DFT results

formula; space group; system; experiment; functional; remark; result
trigonal Li₂ZrF₆; -; (112̄0) facet, 10.0 Å thick film; -; HISS; -; ionization potential (IP) 10.75 eV
Al₂B₄N₅As; R3; neutral v_{N} defect (site 2 of 3), 48-atom simulation cell, with respect to the elemental phases; -; HSE06 hybrid DFT; -; energy of formation 5.00 eV
MoIr₂; -; slab cut parallel to the (001) plane, ~11 Å thick ({0001} of the parent hexagonal lattice), outermost Ir replaced by Co; -; vdW-DF2; -; work function 4.35 eV
SrAl₄O₇; C2/c; Mn_{Al} defect (site 1 of 2), 1 of 8 replaced; -; PBEsol+SOC; -; "total magnetic moment per cell 3.999 μ_B; maximum local spin moment 3.518 μ_B; largest orbital moment magnitude on any atom 0.007 μ_B"
HfMoGa₆; P4/mmm; neutral Ga_{Mo} defect, 32-atom simulation cell, with respect to the elemental phases; -; r2SCAN meta-GGA; -; energy of formation 1.55 eV
W; Pm-3n; (311) surface, 5.1 Å film; W (Im-3m): work function = 4.53 eV ((311) face, photoelectric); GGA-PBEsol; -; work function 4.38 eV
CdIn₄Sb₄S; R3m; -; -; GGA-PBEsol; -; K_0 44 GPa
V4AgTe8; F-43m; (001) surface, 10.9 Å film; -; GGA-PBEsol; -; "density of electronic states g(E) within roughly 0.2 eV on either side of the Fermi level 0.555 states/eV per atom; spin polarisation in the vicinity of the Fermi level 36.53 %; maximum local spin moment 1.667 μ_B"
Ni₂Ge; P6₃/mmc; Zn_{Ge} defect, 1 of 12 replaced; -; r2SCAN meta-GGA; -; density of electronic states g(E) within roughly 0.4 eV on either side of the Fermi level 0.552 states/eV per atom
Zr₂Ge; I4/mmm; (100) facet, 7.8 Å thick film; -; GGA-PBEsol; -; calculated VBM–CBM gap 0.00 eV
NbW4S8Se2; Cm; sheet, 2 layers; -; HSE06 hybrid DFT; -; calculated VBM–CBM gap 0.00 eV
Hf2Te3Se; Pm; -; -; r2SCAN+D3(BJ); -; "ρ_calc 7.604 g/cm3; average nearest-neighbour interatomic distance 2.769 Å; lattice parameter a 6.772 Å; cell length b 3.912 Å; lattice parameter c 20.37 Å; β (conventional cell) 96.25 deg"
Ge₂SiC; Pm; P_{Si} defect (next to 3 C), 1 of 6 replaced; -; HSE06 hybrid DFT; -; substitution energy 1.81 eV
Ba₃NiRu₂Ir₃Sb₄As₂; C2; -; -; r2SCAN meta-GGA; -; formation energy -0.62 eV per atom
Ru₅Pt; P6̄m2; (112̄0) facet, 8.1 Å thick film; -; GGA-PBEsol; -; calculated VBM–CBM gap 0.00 eV
Ge2Si; P31m; Mn substituting for Si, 1 in 12; -; MS2; doubtful; total magnetic moment per cell 3.041 μ_B
MnFe₄Ni₅; P4/m; (110) facet, 7.8 Å thick film; -; r2SCAN meta-GGA; -; surface formation energy 2.62 J/m^2
Hf₂InN; R3̄m; As_{N} defect, 1 of 7 replaced; -; GGA-PBEsol; -; substitution energy 3.71 eV
anticotunnite Mg₂Si; -; Sb_{Si} defect, 1 of 16 replaced; -; r2SCAN meta-GGA; -; substitution energy -0.78 eV
Li2Mg2BiAs; P-4m2; -; -; r2SCAN meta-GGA; -; "lattice parameter a 4.555 Å; lattice parameter c 6.500 Å"
MgZn₅S₃Se₃; Cm; -; -; GGA-PBEsol; -; "calculated largest E_g near the Fermi energy 1.720 eV; calculated energy gap between occupied and unoccupied states 1.720 eV"
MnAsSe4; C2/m; sheet, 2 layers; -; DFT-LDA; -; work function 5.71 eV
Mg₄IrRhGe₂; P6̄m2; (112̄0) facet, 8.5 Å thick film; -; HSE06 hybrid DFT; -; work function 4.17 eV
Mg₄AlSn; P4/mmm; -; -; LAK; -; density of electronic states g(E) within roughly 0.4 eV on either side of the Fermi level 0.333 states/eV per atom
SnZnSSe; -; Ga substituting for Zn in a sheet, 1 in 9; -; AM05; -; "total magnetic moment per cell 1 μ_B; maximum local spin moment 0.171 μ_B"
WMoCrC₃; Amm2; -; -; r2SCAN meta-GGA; -; K_0 366 GPa
TiTaW; P3m1; -; -; r2SCAN+D3(BJ); -; "density of electronic states g(E) within roughly 0.2 eV on either side of the Fermi level 0.998 states/eV per atom; mean Fermi speed 3.528 10⁵ m/s"
Ag₂PdF₄; -; slab cut parallel to the (010) plane, approximately 9 Å thick, indexed in the ordered unit cell, with Cl on the outermost F sites; -; HSE06 hybrid DFT; -; ionization potential (IP) 7.01 eV
Sc₂TaCo₃; P4/mmm; -; -; GGA-PBEsol; -; "second-order elastic constant C13 103.7 GPa; second-order elastic constant C33 211.8 GPa; second-order elastic constant C44 59.48 GPa; maximum local spin moment 0.635 μ_B; Poisson's ratio (Hill) 0.320; polycrystalline longitudinal sound velocity 5.066 km/s"
orthorhombic MnAl₆; -; Fe_{Mn} defect, 1 of 4 replaced; -; r2SCAN meta-GGA; -; "lattice parameter a 7.461 Å; cell length b 6.399 Å; lattice parameter c 8.719 Å; mean distance between the dopant and its 10 nearest neighbours 2.524 Å; relative change in volume per atom -0.504 %"
CsKSeF₆; P312; -; -; DSH; -; "calculated largest E_g near the Fermi energy 8.736 eV; calculated energy gap between occupied and unoccupied states 8.736 eV"
ordered Mg₀.₂₅Zn₀.₇₅Se; P4̄3m; Sb_{Se} defect, 1 of 16 replaced; -; GGA-PBEsol; -; substitution energy 2.77 eV